DFT results

Task: estimate the HSE06 on r2SCAN geometries result for an In atom (bonded to 6 O at 2.17 to 2.32 Å) in amorphous InGaZnO₄ generated with a cooling rate of 270 K/ps (defect-free, quenched sample 8) (remark: such values missed their lab check, which had only other elements; a learned potential made the glass).
Answer: QCC C_Q for In-115 -205 MHz